Relaxed structures from a DFT study of these cases:
- tetrakis(dimethylamido)hafnium adsorbed on a full inhibitor layer of benzoic acid (bound by PhCOOH + NH2* → C7H5O2* + NH3; 4.3 per nm²) on amorphous Si3N4 with 4.3 NH2 and 4.3 NH per nm²
- the reaction N-H* + Hf(NMe2)4 → N-Hf(NMe2)3* + HNMe2 (Hf(NMe2)4 = tetrakis(dimethylamido)hafnium) at a full inhibitor layer of benzoic acid (bound by PhCOOH + NH2* → C7H5O2* + NH3; 4.3 per nm²) on amorphous Si3N4 with 4.3 NH2 and 4.3 NH per nm²
- the reaction [C7H5O2]* + Hf(NMe2)4 → NMe2* + [C7H5O2]Hf(NMe2)3 (Hf(NMe2)4 = tetrakis(dimethylamido)hafnium) at a full inhibitor layer of benzoic acid (bound by PhCOOH + NH2* → C7H5O2* + NH3; 4.3 per nm²) on amorphous Si3N4 with 4.3 NH2 and 4.3 NH per nm²
- tetrakis(dimethylamido)hafnium adsorbed on a full inhibitor layer of benzoic acid (bound by PhCOOH + NH2* → C7H5O2* + NH3; 4.3 per nm²), less one molecule per cell, on amorphous Si3N4 with 4.3 NH2 and 4.3 NH per nm²
- the reaction N-H* + Hf(NMe2)4 → N-Hf(NMe2)3* + HNMe2 (Hf(NMe2)4 = tetrakis(dimethylamido)hafnium) at a full inhibitor layer of benzoic acid (bound by PhCOOH + NH2* → C7H5O2* + NH3; 4.3 per nm²), less one molecule per cell, on amorphous Si3N4 with 4.3 NH2 and 4.3 NH per nm²
- the reaction [C7H5O2]* + Hf(NMe2)4 → NMe2* + [C7H5O2]Hf(NMe2)3 (Hf(NMe2)4 = tetrakis(dimethylamido)hafnium) at a full inhibitor layer of benzoic acid (bound by PhCOOH + NH2* → C7H5O2* + NH3; 4.3 per nm²), less one molecule per cell, on amorphous Si3N4 with 4.3 NH2 and 4.3 NH per nm²

They can include metastable forms and reference structures, such as a clean host or a free molecule. Learned potentials proposed many of the starting structures, and made any amorphous part.

A slab (C36H64HfN46O8Si31), relaxed in r2SCAN+rVV10 with the first 39 atoms held:
186
Lattice="10.7284 0 0 0.5929 10.8538 0 0 0 32.5" pbc="T T F"
H 2.188 4.547 6
H 5.754 2.33 6.18
H 10.494 4.261 6.169
H 3.997 7.335 6.398
H 6.981 8.052 6.418
H 3.483 2.948 6.589
H 6.258 10.457 6.727
H 5.228 4.859 6.786
Si 1.007 4.577 6.898
H 1.956 8.568 7.009
H 10.335 1.802 7.179
N 3.734 6.919 7.282
Si 5.192 1.868 7.478
N 3.711 2.662 7.536
N 8.811 6.255 7.483
H 2.967 10.382 7.474
N 5.474 0.144 7.553
H 8.732 0.884 7.606
H 11.187 8.916 7.608
N 0.959 6.191 7.706
Si 7.428 7.49 7.714
N 8.138 0.096 7.828
Si 4.791 5.75 7.882
Si 2.231 7.385 7.867
N 10.335 8.554 8.019
N 1.193 3.546 8.275
Si 10.277 6.88 8.401
N 3.258 10.443 8.433
Si 10.619 2.415 8.501
N 6.178 6.616 8.522
Si 6.697 0.455 8.707
N 6.376 2.136 8.839
Si 2.889 3.427 8.774
Si 9.291 9.658 8.783
Si 8.696 4.95 8.914
N 7.897 8.588 8.904
N 9.094 3.269 8.985
N 3.942 4.813 9.137
N 2.371 7.853 9.543
Si 2.263 0.798 9.613
N 0.543 1.142 9.563
Si 3.479 9.263 9.637
Si 7.492 3.033 9.838
N 9.8 5.961 9.784
N 7.27 4.74 9.886
N 3.087 2.266 9.992
N 4.978 8.646 10.03
Si 6.637 8.918 10.036
Si 6.417 6.197 10.213
N 7.109 10.529 10.341
N 9.649 10.526 10.308
Si 3.929 5.091 10.83
N 3.409 10.564 10.809
Si 10.526 0.267 10.899
Si 1.962 7.072 11.108
N 7.037 7.583 11.083
N 5.005 6.293 11.233
N 2.3 5.341 11.276
Si 10.034 5.746 11.445
N 7.754 2.468 11.47
Si 8.434 10.323 11.503
Si 3.663 2.454 11.612
Si 4.698 7.944 11.638
N 0.957 9.684 11.625
N 4.648 3.804 11.66
N 11.104 7.055 11.746
N 10.518 4.102 11.791
N 3.031 7.996 12.148
N 4.744 1.257 12.166
N 10.473 1.366 12.266
Si 9.412 2.779 12.299
Si 1.436 4.225 12.307
N 8.957 8.847 12.345
Si 4.37 10.707 12.258
Si 10.636 8.566 12.44
Si 6.437 1.712 12.492
N 2.213 2.693 12.55
N 8.714 5.999 12.498
Si 7.944 7.486 12.492
H 4.858 4.119 12.605
N 5.272 9.283 12.61
N 7.398 0.372 12.888
Si 2.134 9.36 12.855
Si 1.269 1.388 13.187
H 8.588 5.296 13.225
N 2.934 10.838 13.316
H 5.504 9.164 13.588
H 7.831 10.673 13.718
O 1.273 4.884 13.85
O 6.251 2.692 13.864
N 9.02 3.305 13.89
O 7.005 7.558 13.893
N 0.86 8.791 13.88
O 3.451 5.217 14.315
H 9.844 3.524 14.44
H 8.389 2.752 14.451
H 0.929 8.109 14.624
O 0.752 1.681 14.737
C 2.289 5.218 14.661
C 5.773 2.12 14.995
O 5.46 0.948 15.051
H 4.856 7.636 15.121
C 7.595 7.832 15.073
H 6.799 4.652 15.231
O 8.793 7.726 15.241
H 10.483 5.878 15.446
H 0.596 10.432 15.684
C 1.571 1.799 15.816
O 2.437 2.637 15.881
C 1.813 5.595 16.015
C 5.271 8.147 15.984
C 6.351 4.284 16.147
C 6.655 8.298 16.111
C 5.744 3.028 16.162
C 0.468 5.882 16.26
C 1.039 10.584 16.66
H 3.769 5.385 16.848
C 1.266 0.833 16.891
H 3.364 8.482 16.912
C 4.438 8.598 16.997
H 8.926 1.175 17.076
C 2.734 5.62 17.061
H 4.699 1.567 17.314
C 5.157 2.548 17.335
C 6.396 5.037 17.314
H 6.884 6.004 17.318
C 7.197 8.894 17.251
H 8.273 9.002 17.318
C 10.781 6.195 17.547
H 10.933 8.793 17.483
H 10.244 3.221 17.686
H 9.738 6.431 17.727
C 0.82 9.664 17.676
H 7.431 1.572 17.942
C 1.848 1.024 18.147
C 8.447 1.175 18.066
C 4.982 9.187 18.133
H 8.666 3.833 18.23
H 2.482 1.889 18.296
C 2.311 5.914 18.347
C 6.359 9.34 18.259
H 8.371 0.132 18.384
C 5.177 3.317 18.487
C 9.552 3.259 18.542
C 5.807 4.558 18.479
C 0.97 6.2 18.593
H 4.325 9.532 18.921
C 1.387 9.861 18.928
N 9.21 1.938 19.026
H 6.774 9.814 19.14
C 1.597 0.122 19.169
H 3.027 5.917 19.162
H 10.055 3.847 19.324
H 4.718 2.946 19.396
H 5.842 5.155 19.384
H 0.64 6.425 19.602
H 1.205 9.146 19.721
H 1.538 3.304 19.822
H 2.024 0.283 20.153
H 9.438 8.938 20.529
H 7.668 3.852 20.595
H 8.434 10.389 20.689
C 1.713 3.3 20.899
Hf 9.709 1.636 20.963
H 2.725 2.895 21.073
H 1.73 4.35 21.236
C 9.172 9.765 21.209
N 0.708 2.532 21.59
H 6.3 3.316 21.576
C 7.377 3.552 21.604
N 10.321 10.554 21.59
H 0.909 8.917 21.867
N 8.159 2.421 22.05
H 8.664 9.326 22.081
H 7.497 4.425 22.266
C 11.262 9.813 22.39
H 1.396 10.435 22.64
C 0.894 2.583 23.027
H 1.86 2.15 23.329
H 10.812 9.46 23.331
H 6.695 1.753 23.421
C 7.768 2.004 23.378
H 0.862 3.615 23.41
H 10.837 2.021 23.545
H 8.327 1.117 23.686
H 7.941 2.791 24.129

A slab (C36H64HfN46O8Si31), relaxed in r2SCAN+rVV10 with the first 39 atoms held:
186
Lattice="10.7284 0 0 0.5929 10.8538 0 0 0 32.5" pbc="T T F"
H 2.188 4.547 6
H 5.754 2.33 6.18
H 10.494 4.261 6.169
H 3.997 7.335 6.398
H 6.981 8.052 6.418
H 3.483 2.948 6.589
H 6.258 10.457 6.727
H 5.228 4.859 6.786
Si 1.007 4.577 6.898
H 1.956 8.568 7.009
H 10.335 1.802 7.179
N 3.734 6.919 7.282
Si 5.192 1.868 7.478
N 3.711 2.662 7.536
N 8.811 6.255 7.483
H 2.967 10.382 7.474
N 5.474 0.144 7.553
H 8.732 0.884 7.606
H 11.187 8.916 7.608
N 0.959 6.191 7.706
Si 7.428 7.49 7.714
N 8.138 0.096 7.828
Si 4.791 5.75 7.882
Si 2.231 7.385 7.867
N 10.335 8.554 8.019
N 1.193 3.546 8.275
Si 10.277 6.88 8.401
N 3.258 10.443 8.433
Si 10.619 2.415 8.501
N 6.178 6.616 8.522
Si 6.697 0.455 8.707
N 6.376 2.136 8.839
Si 2.889 3.427 8.774
Si 9.291 9.658 8.783
Si 8.696 4.95 8.914
N 7.897 8.588 8.904
N 9.094 3.269 8.985
N 3.942 4.813 9.137
N 2.371 7.853 9.543
Si 2.259 0.797 9.612
N 0.539 1.14 9.564
Si 3.479 9.263 9.637
Si 7.493 3.032 9.836
N 9.799 5.964 9.786
N 7.272 4.74 9.889
N 3.085 2.264 9.989
N 4.979 8.647 10.032
Si 6.639 8.916 10.038
Si 6.418 6.198 10.212
N 7.11 10.529 10.342
N 9.648 10.515 10.314
Si 3.928 5.093 10.829
N 3.404 10.564 10.809
Si 10.524 0.262 10.901
Si 1.959 7.074 11.109
N 7.045 7.58 11.082
N 5.004 6.295 11.233
N 2.296 5.342 11.268
Si 10.032 5.751 11.449
N 7.756 2.463 11.464
Si 8.431 10.32 11.51
Si 3.661 2.454 11.607
Si 4.696 7.946 11.638
N 0.956 9.683 11.634
N 4.643 3.805 11.657
N 10.512 4.102 11.783
N 11.104 7.059 11.753
N 4.742 1.258 12.161
N 3.03 7.994 12.153
N 10.472 1.363 12.267
Si 9.411 2.776 12.294
Si 1.432 4.217 12.289
Si 4.368 10.708 12.252
N 8.951 8.847 12.368
Si 6.435 1.715 12.485
N 2.206 2.687 12.538
N 8.727 6.008 12.52
Si 7.935 7.484 12.504
Si 10.634 8.568 12.453
H 4.845 4.116 12.606
N 5.273 9.287 12.605
N 7.392 0.375 12.89
Si 2.135 9.36 12.863
Si 1.27 1.383 13.186
H 8.567 5.28 13.216
N 2.938 10.837 13.317
H 5.459 9.166 13.593
H 7.803 10.676 13.716
O 6.251 2.706 13.844
O 1.282 4.873 13.835
N 9.019 3.305 13.883
O 6.957 7.52 13.872
N 0.862 8.799 13.895
O 3.475 5.154 14.275
H 9.837 3.562 14.423
H 8.41 2.739 14.454
C 2.315 5.192 14.628
H 0.933 8.123 14.642
O 0.744 1.659 14.742
H 4.698 7.461 14.874
C 5.789 2.146 14.986
O 5.472 0.976 15.059
C 7.401 7.884 15.091
H 6.794 4.686 15.153
H 10.586 6.128 15.339
O 8.575 7.842 15.399
C 4.972 8.092 15.713
C 1.556 1.839 15.811
O 2.517 2.569 15.793
H 11.145 10.59 15.934
C 1.856 5.62 15.97
C 6.319 8.363 15.98
C 5.786 3.068 16.142
C 6.373 4.333 16.086
C 0.554 6.082 16.168
H 2.947 8.385 16.36
C 3.992 8.592 16.557
C 0.233 0.005 16.901
H 3.751 5.195 16.857
C 1.127 1.072 17.005
C 2.749 5.559 17.037
C 6.673 9.114 17.102
C 6.434 5.112 17.235
H 6.915 6.081 17.204
H 4.777 1.624 17.345
C 5.233 2.606 17.338
H 7.722 9.321 17.283
C 10.887 6.509 17.428
H 9.883 6.897 17.554
C 4.348 9.341 17.673
H 8.324 3.158 17.837
C 5.688 9.599 17.947
H 10.545 9.29 17.952
C 11.223 10.13 18.036
C 1.674 1.414 18.243
H 2.36 2.252 18.292
C 2.337 5.952 18.302
H 3.575 9.723 18.328
H 9.903 2.576 18.404
C 5.88 4.652 18.425
C 5.267 3.403 18.47
C 1.044 6.431 18.498
C 9.07 3.254 18.639
H 9.463 4.276 18.602
H 5.963 10.188 18.815
H 3.031 5.896 19.134
H 7.16 1.484 19.234
H 7.436 7.178 19.171
H 5.941 5.263 19.319
C 1.039 10.471 19.271
C 1.328 0.691 19.375
H 4.829 3.045 19.396
H 9.039 6.504 19.511
H 0.727 6.742 19.489
H 8.732 0.866 19.761
N 8.503 2.957 19.941
C 7.959 1.616 19.981
C 8.171 6.987 19.97
H 0.777 9.899 20.154
H 1.749 0.956 20.338
H 8.501 7.972 20.34
H 0.497 3.035 20.849
H 1.574 4.438 20.756
H 5.671 6.957 20.927
H 7.545 1.393 20.968
N 7.636 6.165 21.032
C 0.862 3.902 21.403
Hf 8.519 4.35 21.429
H 5.996 3.485 21.724
C 6.487 6.782 21.65
N 10.482 4.749 21.793
H 0.905 6.527 21.863
H 6.736 7.765 22.082
H 1.424 3.541 22.278
C 10.929 5.942 22.478
H 6.095 6.157 22.456
H 10.082 6.59 22.721
C 6.242 3.245 22.771
H 6.029 2.174 22.907
N 7.624 3.571 23.06
H 5.538 3.81 23.401
H 0.724 5.705 23.417
C 7.999 3.281 24.421
H 9.045 3.544 24.586
H 7.875 2.215 24.661
H 7.388 3.846 25.142

A slab (C28H40N42O8Si31), relaxed in r2SCAN+rVV10 with the first 39 atoms held:
149
Lattice="10.7284 0 0 0.5929 10.8538 0 0 0 27.5" pbc="T T F"
H 2.188 4.547 6
H 5.754 2.33 6.18
H 10.494 4.261 6.169
H 3.997 7.335 6.398
H 6.981 8.052 6.417
H 3.483 2.948 6.589
H 6.258 10.457 6.727
H 5.228 4.859 6.786
Si 1.007 4.577 6.898
H 1.956 8.568 7.009
H 10.335 1.802 7.178
N 3.734 6.919 7.282
Si 5.192 1.868 7.478
N 3.711 2.662 7.536
N 8.811 6.255 7.483
H 2.967 10.382 7.474
N 5.474 0.144 7.553
H 8.732 0.884 7.605
H 11.187 8.916 7.608
N 0.959 6.191 7.706
Si 7.428 7.49 7.714
N 8.138 0.096 7.828
Si 4.791 5.75 7.882
Si 2.231 7.385 7.867
N 10.335 8.554 8.019
N 1.193 3.546 8.275
Si 10.277 6.88 8.401
N 3.258 10.443 8.433
Si 10.619 2.415 8.501
N 6.178 6.616 8.522
Si 6.697 0.455 8.707
N 6.376 2.136 8.839
Si 2.889 3.427 8.774
Si 9.291 9.658 8.783
Si 8.696 4.95 8.914
N 7.897 8.588 8.904
N 9.094 3.269 8.985
N 3.942 4.813 9.137
N 2.371 7.853 9.543
Si 2.259 0.797 9.611
N 0.538 1.138 9.561
Si 3.48 9.263 9.637
Si 7.492 3.032 9.836
N 9.799 5.963 9.786
N 7.272 4.741 9.889
N 3.083 2.265 9.99
N 4.98 8.647 10.031
Si 6.641 8.916 10.038
Si 6.419 6.199 10.213
N 7.109 10.529 10.343
N 9.647 10.512 10.316
Si 3.929 5.094 10.83
N 3.404 10.564 10.809
Si 10.524 0.262 10.899
Si 1.959 7.075 11.11
N 7.048 7.58 11.081
N 5.005 6.296 11.235
N 2.298 5.344 11.274
Si 10.032 5.751 11.449
N 7.759 2.464 11.463
Si 8.429 10.32 11.513
Si 3.663 2.455 11.607
Si 4.695 7.947 11.638
N 0.954 9.683 11.635
N 4.649 3.804 11.653
N 10.516 4.106 11.791
N 11.103 7.06 11.751
N 4.744 1.259 12.163
N 3.029 7.995 12.154
N 10.476 1.365 12.26
Si 9.416 2.775 12.293
Si 1.436 4.223 12.3
Si 4.369 10.71 12.252
N 8.948 8.847 12.377
Si 6.437 1.721 12.488
N 2.211 2.692 12.542
N 8.728 6.007 12.521
Si 7.933 7.482 12.507
Si 10.632 8.568 12.453
H 4.85 4.117 12.602
N 5.274 9.287 12.605
N 7.392 0.378 12.891
Si 2.133 9.361 12.863
Si 1.274 1.387 13.182
H 8.566 5.283 13.218
N 2.936 10.838 13.316
H 5.449 9.161 13.594
H 7.805 10.678 13.717
O 6.262 2.72 13.842
N 9.029 3.294 13.887
O 1.29 4.877 13.851
O 6.943 7.505 13.867
N 0.86 8.794 13.895
O 3.49 5.121 14.266
H 9.854 3.574 14.407
H 8.471 2.688 14.471
C 2.336 5.169 14.639
H 0.935 8.106 14.631
O 0.734 1.668 14.73
H 4.662 7.387 14.858
C 5.816 2.167 14.993
O 5.473 1.006 15.071
C 7.36 7.836 15.105
H 6.965 4.642 15.165
O 8.523 7.769 15.445
H 10.609 6.051 15.453
C 4.919 8.047 15.68
C 1.511 1.83 15.826
O 2.498 2.524 15.841
H 11.123 10.57 15.857
C 1.913 5.578 15.998
C 6.259 8.323 15.968
C 6.537 4.309 16.102
C 5.873 3.082 16.156
C 0.61 6.011 16.254
H 2.879 8.377 16.263
C 3.92 8.587 16.478
C 0.129 0.009 16.848
H 3.851 5.179 16.807
C 0.998 1.089 17.002
C 2.849 5.525 17.029
C 6.589 9.109 17.073
H 7.202 6.012 17.225
C 6.666 5.072 17.256
H 7.633 9.316 17.275
H 4.79 1.692 17.36
C 5.312 2.641 17.356
C 10.983 6.408 17.536
C 4.25 9.386 17.567
H 9.974 6.759 17.72
H 10.393 9.288 17.84
C 5.585 9.639 17.868
C 11.046 10.143 17.965
H 3.463 9.809 18.179
C 1.446 1.459 18.271
C 2.483 5.901 18.312
H 2.12 2.304 18.358
C 5.423 3.417 18.497
C 6.111 4.627 18.451
C 1.19 6.349 18.565
H 5.844 10.263 18.716
H 3.212 5.854 19.113
C 0.757 10.516 19.231
H 6.214 5.229 19.347
C 1.018 0.753 19.385
H 4.981 3.079 19.427
H 0.91 6.652 19.568
H 11.162 9.956 20.102
H 1.351 1.044 20.374

A slab (C36H64HfN46O8Si31), relaxed in r2SCAN+rVV10 with the first 39 atoms held:
186
Lattice="10.7284 0 0 0.5929 10.8538 0 0 0 32.5" pbc="T T F"
H 2.188 4.547 6
H 5.754 2.33 6.18
H 10.494 4.261 6.169
H 3.997 7.335 6.398
H 6.981 8.052 6.418
H 3.483 2.948 6.589
H 6.258 10.457 6.727
H 5.228 4.859 6.786
Si 1.007 4.577 6.898
H 1.956 8.568 7.009
H 10.335 1.802 7.179
N 3.734 6.919 7.282
Si 5.192 1.868 7.478
N 3.711 2.662 7.536
N 8.811 6.255 7.483
H 2.967 10.382 7.474
N 5.474 0.144 7.553
H 8.732 0.884 7.606
H 11.187 8.916 7.608
N 0.959 6.191 7.706
Si 7.428 7.49 7.714
N 8.138 0.096 7.828
Si 4.791 5.75 7.882
Si 2.231 7.385 7.867
N 10.335 8.554 8.019
N 1.193 3.546 8.275
Si 10.277 6.88 8.401
N 3.258 10.443 8.433
Si 10.619 2.415 8.501
N 6.178 6.616 8.522
Si 6.697 0.455 8.707
N 6.376 2.136 8.839
Si 2.889 3.427 8.774
Si 9.291 9.658 8.783
Si 8.696 4.95 8.914
N 7.897 8.588 8.904
N 9.094 3.269 8.985
N 3.942 4.813 9.137
N 2.371 7.853 9.543
Si 2.249 0.793 9.611
N 0.534 1.153 9.589
Si 3.46 9.27 9.651
Si 7.486 3.037 9.842
N 9.816 5.936 9.795
N 7.271 4.745 9.883
N 3.095 2.243 9.951
Si 6.624 8.915 10.03
N 4.964 8.666 10.057
Si 6.42 6.203 10.211
N 7.114 10.521 10.322
N 9.667 10.532 10.31
Si 3.947 5.09 10.828
N 3.37 10.568 10.825
Si 10.544 0.257 10.938
Si 1.953 7.08 11.114
N 7.047 7.592 11.083
N 2.305 5.347 11.249
N 5.007 6.308 11.211
Si 3.703 2.438 11.535
N 7.758 2.482 11.486
N 4.737 3.755 11.534
Si 10.038 5.75 11.474
Si 8.441 10.308 11.469
Si 4.652 7.943 11.654
N 0.938 9.675 11.675
N 11.098 7.053 11.762
N 10.576 4.158 11.98
N 4.74 1.221 12.095
N 2.996 8.006 12.172
N 10.507 1.381 12.324
Si 9.434 2.784 12.338
Si 4.331 10.694 12.279
Si 1.541 4.27 12.381
N 8.945 8.853 12.362
Si 6.412 1.685 12.452
N 2.271 2.703 12.479
H 4.979 4.058 12.477
N 8.668 5.992 12.488
Si 7.925 7.499 12.502
Si 10.631 8.547 12.5
N 5.253 9.265 12.643
N 7.381 0.352 12.846
Si 2.055 9.335 12.973
Si 1.338 1.451 13.199
H 8.566 5.302 13.23
N 2.895 10.84 13.358
O 3.992 5.312 13.536
H 7.6 10.558 13.524
H 5.36 9.109 13.638
N 8.912 3.233 13.9
O 6.179 2.486 13.967
O 1.848 4.843 13.994
O 7.04 7.594 14.017
N 0.79 8.693 13.984
H 8.119 2.759 14.301
C 3.125 5.084 14.358
H 9.791 9.964 14.543
H 9.66 3.324 14.575
O 0.943 2.049 14.748
H 10.268 5.648 14.717
O 5.167 0.632 14.773
C 5.698 1.706 14.965
H 2.799 7.45 14.966
O 9.037 7.608 14.953
H 3.72 8.957 15.043
C 7.813 7.664 15.089
H 7.707 0.743 15.297
H 5.552 5.439 15.257
H 7.577 9.995 15.275
H 9.758 1.203 15.426
O 3.074 2.255 15.395
N 9.664 10.091 15.548
C 1.904 2.2 15.688
C 10.196 5.304 15.746
C 3.221 8.181 15.655
C 8.331 10.609 15.747
H 0.877 10.844 15.721
H 7.349 3.772 15.817
H 10.733 4.347 15.791
C 3.504 5.113 15.788
C 9.991 0.282 15.955
H 9.13 5.074 15.952
H 5.613 9.176 16.001
C 4.85 5.339 16.076
Hf 10.971 8.272 16.145
H 3.996 7.676 16.238
C 6.042 2.149 16.341
C 7.237 7.826 16.445
N 2.201 8.766 16.475
C 6.985 3.133 16.611
H 1.584 4.806 16.591
H 3.353 10.515 16.615
N 10.733 6.259 16.675
C 2.606 5 16.831
C 6.153 8.637 16.768
H 8.091 10.708 16.798
H 10.082 2.652 16.911
H 9.89 0.425 17.023
H 4.883 0.555 17.138
C 1.463 2.243 17.119
H 8.847 6.673 17.2
C 2.696 9.88 17.234
C 5.573 1.35 17.384
C 5.262 5.453 17.388
C 7.97 7.231 17.472
C 0.166 2.437 17.59
H 6.3 5.621 17.608
H 1.879 10.493 17.607
H 3.491 1.988 17.69
C 7.462 3.299 17.905
C 10.676 5.723 18.015
C 2.481 2.06 18.057
H 8.201 4.067 18.102
H 0.454 4.761 18.096
C 5.831 8.835 18.103
N 10.619 8.926 18.148
H 3.263 9.574 18.123
C 3.019 5.136 18.15
H 8.734 9.88 18.166
H 9.641 5.516 18.345
C 4.353 5.366 18.432
H 5.023 9.502 18.358
C 6.02 1.538 18.68
H 0.386 6.399 18.74
C 7.604 7.38 18.799
H 1.693 8.021 18.797
C 9.622 9.76 18.777
C 6.977 2.513 18.942
C 10.624 2.358 18.951
H 2.305 5.039 18.956
H 10.011 10.761 19.035
C 6.53 8.194 19.118
C 0.867 8.62 19.182
H 9.608 2.496 19.295
C 2.217 1.979 19.411
H 5.648 0.905 19.478
H 4.691 5.472 19.457
H 8.186 6.893 19.573
H 1.293 9.538 19.62
H 9.278 9.317 19.725
C 0.91 2.109 19.864
H 7.343 2.656 19.952
H 11.126 8.073 20.018
H 3.032 1.825 20.109
H 6.248 8.355 20.152
H 0.683 2.032 20.921

A slab (C34H57HfN45O8Si31), relaxed in r2SCAN+rVV10 with the first 39 atoms held:
176
Lattice="10.7284 0 0 0.5929 10.8538 0 0 0 32.5" pbc="T T F"
H 2.188 4.547 6
H 5.754 2.33 6.18
H 10.494 4.261 6.169
H 3.997 7.335 6.398
H 6.981 8.052 6.418
H 3.483 2.948 6.589
H 6.258 10.457 6.727
H 5.228 4.859 6.786
Si 1.007 4.577 6.898
H 1.956 8.568 7.009
H 10.335 1.802 7.179
N 3.734 6.919 7.282
Si 5.192 1.868 7.478
N 3.711 2.662 7.536
N 8.811 6.255 7.483
H 2.967 10.382 7.474
N 5.474 0.144 7.553
H 8.732 0.884 7.606
H 11.187 8.916 7.608
N 0.959 6.191 7.706
Si 7.428 7.49 7.714
N 8.138 0.096 7.828
Si 4.791 5.75 7.882
Si 2.231 7.385 7.867
N 10.335 8.554 8.019
N 1.193 3.546 8.275
Si 10.277 6.88 8.401
N 3.258 10.443 8.433
Si 10.619 2.415 8.501
N 6.178 6.616 8.522
Si 6.697 0.455 8.707
N 6.376 2.136 8.839
Si 2.889 3.427 8.774
Si 9.291 9.658 8.783
Si 8.696 4.95 8.914
N 7.897 8.588 8.904
N 9.094 3.269 8.985
N 3.942 4.813 9.137
N 2.371 7.853 9.543
Si 2.264 0.799 9.611
N 0.546 1.152 9.568
Si 3.47 9.266 9.642
Si 7.491 3.035 9.84
N 9.806 5.947 9.798
N 7.271 4.742 9.885
N 3.085 2.262 9.985
N 4.97 8.652 10.04
Si 6.629 8.918 10.032
Si 6.414 6.197 10.211
N 7.106 10.528 10.329
N 9.653 10.559 10.294
Si 3.93 5.084 10.829
N 3.407 10.568 10.809
Si 10.539 0.267 10.9
Si 1.951 7.065 11.103
N 7.028 7.588 11.089
N 2.284 5.329 11.241
N 5 6.294 11.213
N 7.764 2.481 11.48
Si 10.027 5.756 11.475
Si 8.439 10.338 11.472
Si 3.675 2.442 11.594
N 4.686 3.774 11.603
Si 4.671 7.933 11.639
N 0.955 9.671 11.596
N 11.1 7.055 11.767
N 10.542 4.146 11.942
N 3.008 7.994 12.148
N 4.744 1.239 12.151
N 10.5 1.362 12.287
Si 9.43 2.767 12.331
N 8.957 8.864 12.3
Si 4.359 10.692 12.264
Si 1.494 4.252 12.366
Si 10.633 8.577 12.446
Si 6.432 1.707 12.48
H 4.926 4.097 12.539
N 8.675 6.016 12.509
Si 7.934 7.524 12.492
N 2.234 2.689 12.553
N 5.259 9.259 12.628
N 7.408 0.374 12.863
Si 2.093 9.346 12.87
Si 1.302 1.384 13.21
H 8.551 5.327 13.246
N 2.916 10.812 13.311
O 3.842 5.426 13.63
H 5.406 9.108 13.619
H 7.764 10.633 13.644
O 6.256 2.613 13.919
N 9.005 3.203 13.936
N 0.829 8.758 13.913
O 1.688 4.869 13.962
O 7.077 7.679 14.005
C 2.929 5.181 14.395
H 8.435 2.547 14.451
H 9.827 3.412 14.489
O 0.815 1.706 14.807
O 5.482 0.738 14.887
H 10.262 5.575 14.9
O 9.084 7.848 14.896
C 5.893 1.878 14.989
H 9.594 10.798 14.96
C 7.865 7.871 15.053
H 3.018 8.377 15.103
H 5.081 6.126 15.54
O 2.938 1.728 15.553
H 7.373 4.117 15.625
H 5.762 9.517 15.74
C 1.753 1.7 15.784
C 3.18 5.192 15.847
Hf 11.078 8.408 15.919
C 9.994 5.505 15.955
H 8.891 5.552 15.999
H 3.654 9.768 15.997
H 8.13 10.583 15.951
C 9.211 10.792 15.985
C 3.241 8.752 16.109
C 6.156 2.489 16.311
H 10.254 4.496 16.299
C 4.403 5.712 16.276
H 8.713 0.962 16.37
H 1.377 4.229 16.426
C 7.258 8.113 16.383
C 6.996 3.585 16.49
H 4.017 8.093 16.499
C 6.207 8.996 16.575
H 9.996 2.454 16.734
N 10.681 6.511 16.723
C 2.313 4.633 16.771
N 9.928 9.841 16.798
N 2.066 8.724 16.949
H 5.037 0.948 17.232
C 1.23 1.708 17.176
H 8.727 6.905 17.327
C 5.663 1.805 17.42
C 10.696 2.186 17.514
C 7.862 7.519 17.492
C 4.728 5.699 17.619
C 7.364 3.958 17.776
H 3.113 1.044 17.913
H 8.036 4.795 17.922
H 5.663 6.127 17.948
C 5.767 9.268 17.866
H 4.94 9.949 18.008
C 2.664 4.569 18.111
C 10.794 6.216 18.137
C 2.121 1.367 18.193
C 9.692 9.997 18.213
H 10.781 5.136 18.321
C 2.382 8.848 18.346
H 8.627 10.163 18.427
C 3.865 5.114 18.539
H 1.005 6.6 18.537
H 2.907 9.786 18.575
H 10.252 10.836 18.64
C 5.997 2.204 18.701
H 3.026 8.023 18.689
C 10.346 2.345 18.848
H 1.995 4.104 18.822
H 9.985 6.641 18.759
C 7.391 7.757 18.771
H 9.985 9.094 18.758
C 6.861 3.279 18.879
C 6.337 8.644 18.962
H 1.473 8.847 18.951
H 9.366 2.731 19.096
C 1.755 1.477 19.525
H 5.601 1.669 19.558
H 4.135 5.079 19.589
H 7.86 7.267 19.617
C 0.504 1.985 19.856
H 7.142 3.591 19.879
H 5.964 8.851 19.959
H 2.452 1.189 20.303
H 0.218 2.096 20.895
